{"formula": "Cu3Sn", "case": "(111) film, about 9 Å thick", "xc": "TM", "density of states within about 0.2 eV of the Fermi level [states/eV per atom]": 0.434}
{"formula": "TiTaMo2", "sg": "Cmcm, #63", "xc": "rev-vdW-DF2", "density of states within about 0.2 eV of the Fermi level [states/eV per atom]": 1.272}
{"formula": "LiVSi2O6 (001) surface", "sg": "C2/c, #15", "case": "9.9 Å film", "xc": "DFT-PBEsol", "density of states within about 0.2 eV of the Fermi level [states/eV per atom]": 0.280, "spin polarisation near the Fermi level [%]": 100, "largest spin moment on one atom [μB]": 1.724}
{"formula": "Ir2Co", "case": "(110) thin film, about 9 Å thick ({100} on the underlying cubic axes), with Rh for the outermost Co", "xc": "WC", "density of states within about 0.2 eV of the Fermi level [states/eV per atom]": 1.276, "spin polarisation near the Fermi level [%]": -3.13, "largest spin moment on one atom [μB]": 1.004}
{"formula": "Zr2Zn3", "sg": "Fdd2", "case": "(110) surface, 7.7 Å film", "xc": "r2SCAN+rVV10", "density of states within about 0.2 eV of the Fermi level [states/eV per atom]": 0.887}
{"formula": "CrRu2", "sg": "C2/m", "case": "(100) surface, 18.5 Å film", "xc": "HSEsol", "density of states within about 0.2 eV of the Fermi level [states/eV per atom]": 0.708}
{"formula": "LaAuZn2Si (100) surface", "sg": "Imm2, #44", "case": "12.7 Å film", "xc": "BEEF-vdW", "density of states within about 0.2 eV of the Fermi level [states/eV per atom]": 0.483}
{"formula": "Y3AlSe2", "case": "(001) thin film, about 13 Å thick (on the ordered crystal's own axes)", "xc": "HSE12s", "density of states within about 0.2 eV of the Fermi level [states/eV per atom]": 0.157}
{"formula": "Ca3Pd2Au", "case": "(110) thin film, about 7 Å thick, with Cu for the outermost Au", "xc": "DFT-PBEsol", "density of states within about 0.2 eV of the Fermi level [states/eV per atom]": 0.339}
{"formula": "Au2Cu3InSn6 (11-20) surface", "sg": "R-3, #148", "case": "11.2 Å film", "xc": "DFT-PBEsol", "density of states within about 0.2 eV of the Fermi level [states/eV per atom]": 0.350}
{"formula": "V2Ir3Zn", "sg": "P4/mmm, #123", "xc": "rVV10", "density of states within about 0.2 eV of the Fermi level [states/eV per atom]": 0.895}
{"formula": "VAu3 (0001) surface", "sg": "P63/mmc, #194", "case": "4.6 Å film", "xc": "DFT (r2SCAN)", "remark": "not the ground state", "density of states within about 0.2 eV of the Fermi level [states/eV per atom]": 0.823, "spin polarisation near the Fermi level [%]": 58.89, "largest spin moment on one atom [μB]": 2.646}